Simulation summary

| Compound | Space group | Case | Theory | Remark | Result |
|---|---|---|---|---|---|
| θ-Al₂O₃ | C2/m | defect pair of substitutional N on the O site and substitutional Mg on the Al site, lowest-energy configuration for each charge state | DFT (r2SCAN) | the supercell may bias an open shell's anisotropy; not checked against measurements | lowest principal value of the defect elastic dipole, q = +1, Fermi energy at the valence-band maximum (expansion positive) 1.4 eV; P2 (principal elastic dipole components ordered P1 ≤ P2 ≤ P3, positive = expansive), q = +1, EF = E_VBM 16.0 eV; P1 in the +1 charge state for EF = Ev (elastic dipole principal values ordered P1 ≥ P2 ≥ P3, positive for dilatation of the crystal) 17.0 eV |
| amorphous indium gallium zinc oxide with an atomic ratio of In:Ga:Zn = 2:3:1 | - | O atom (bonded to 1 In and 3 Ga; 3.82 Å from the defect) at interstitial H (charge +1; as a hydroxyl; nearest metals Zn at 2.3 Å, Ga at 2.6 Å, In at 2.6 Å, In at 2.7 Å and Ga at 2.9 Å) | DFT (r2SCAN) | not checked against measurements; a learned potential made the glass; without the cell's charged background, about 0.2 eV higher per unit of positive charge; with the core hole its sign may differ | initial-state contribution to the O 1s binding energy shift from the average over O atoms in the defect-free film 0.53 eV; initial-state oxygen 1s core-electron binding energy minus that of the same atom without the defect 0.09 eV |
| rhombohedral YOF | R-3m | Nb on Y's site, with the pure elements as reservoirs | rev-vdW-DF2 with HSE06 band edges | not checked against measurements | formation energy with the Fermi level at midgap 3.81 eV; q minimizing the formation energy E_f(q) at EF = Eg/2 above the VBM 2 e |
| cubic ZnTe | - | missing Zn atom, spin state with total moment 0 μB for defect charge 0 and 1 μB for defect charge -1 | DFT (r2SCAN) | the spin is unsure; one vibration describes it poorly; one charge would lose its carrier to a band; from an extrapolated curve; such barriers missed their lab check, and real ones can be far lower | classical barrier for hole capture at charge state -1 (configuration-coordinate diagram) 0.49 eV |